Computed values

- cubic Nd4MgIr (space group No. 216), (5 1 1) face: r²SCAN surface energy 1.0 J/m2